DFT-r2SCAN run on monoclinic Tb2Mo3Si4 (P2_1/c), (010) surface, 3.4 Å thick film finished: WF = 3.29 eV
DFT-HSE06 run on Sr2YAsO6 (R-3), Si substituting for As, 1 in 4 finished: calculated largest E_g near the Fermi energy = 4.811 eV, calculated HOMO-LUMO energy gap ΔE_HL = 0.472 eV, net spin magnetisation per cell = 1 μB, maximum spin magnetic moment on a single atom = 0.141 μB
HSE12s run on tetragonal Zr2PdAl (P4/mmm), (110) surface, 6.4 Å thick film (remark: doubtful: it includes the strain energy of another functional's geometry) finished: specific surface energy = 1.63 J m⁻²
MACE-MPA-0 (machine-learned potential) run on hexagonal W3Se2Te4 (P-6m2), neutral tellurium-site vacancy (site 1 of 2), 36-site supercell, all Δμ = 0 relative to the elemental phases (remark: doubtful: it includes the strain energy of another functional's geometry) finished: formation energy = 1.65 eV
DFT-r2SCAN run on monoclinic La2PdGe2 (C2/m) finished: a-axis lattice constant = 11.15 Å, cell length b = 4.426 Å, lattice parameter c = 11.36 Å, crystal density = 7.096 g cm⁻³, mean distance to the closest neighbouring atom = 2.792 Å, angle between the a and c axes of the conventional cell = 117.8 °
MACE-MPA-0 (machine-learned potential) run on cubic Laves phase ScNi2, yttrium-for-scandium substitution, site fraction 1/8 finished: substitutional energy = 0.40 eV
optPBE-vdW run on HfTiMoNi (P4mm), neutral Ti vacancy, 32-atom cell, from the pure elements (remark: doubtful: it includes the strain energy of another functional's geometry) finished: formation energy = 2.93 eV
DD-r2SCANH run on hexagonal Bi2Ge3O9 (P6_3/m), magnesium-for-bismuth substitution, site fraction 1/4 finished: calculated largest E_g near the Fermi energy = 4.550 eV, calculated HOMO-LUMO energy gap ΔE_HL = 0.314 eV, maximum spin magnetic moment on a single atom = 0.149 μB